Calculated properties

| Formula | Symmetry | Theory | Result |
|---|---|---|---|
| ZrRuAu2 | P4/mmm | r²SCAN | mean Bader charge on zirconium atoms 1.77 e; mean Bader charge on ruthenium atoms -0.45 e; mean Bader charge on gold atoms -0.66 e |
| Hf5Fe4Pd | P4/mmm | r²SCAN | calculated electronic band gap Eg with SOC included 0.00 eV |
| As4Te3 | R-3m | r²SCAN+rVV10 | plasma energy ħω_p 1.59 eV; root-mean-square Fermi velocity 7.04 ×10⁵ m/s; ρλ 144 ×10⁻¹⁶ Ω m²; lowest plasma frequency ωp 0.98 eV; largest principal plasma frequency 1.82 eV; electrical resistivity times electron mean free path (ρ·λ) for transport along the best axis 112 ×10⁻¹⁶ Ω m² |
| Gd2SbI2 | P-3m1 | r²SCAN+rVV10 | mean Bader charge on gadolinium atoms 1.61 e; mean Bader charge on antimony atoms -1.79 e; mean Bader charge on iodine atoms -0.71 e |
| CsBiZn2Cl8 | R-3 | r²SCAN+rVV10 shifted to the HSE06 gap | refractive index in the long-wavelength limit 1.88; high-frequency dielectric constant 3.53; n(589 nm) 1.93; long-wavelength refractive-index anisotropy 0.011; optical anisotropy Δn (589 nm) 0.013; νd 25 |
| CaFe3O(PO4)3 | P21/m | r²SCAN+U | single-crystal elastic constant C46 1.7 GPa |
| Sr6Mg2In | Fmmm | r²SCAN | logarithmic derivative of the magnetic moment with respect to volume 2.44; bulk modulus (K) 17.7 GPa |
| ZnAl10O16 | R3m | r²SCAN | single-crystal elastic constant C11 420 GPa; single-crystal elastic constant C12 132 GPa; single-crystal elastic constant C13 105 GPa; single-crystal elastic constant C33 387 GPa; single-crystal elastic constant C44 89.8 GPa; single-crystal elastic constant C14 -37.4 GPa |